Computed values

Within hybrid DFT (HSE06), the (110) face of ScRhCoIn intermetallic [F-43m, no. 216] (8.8 Å film) is found to have an electron work function of 4.06 eV.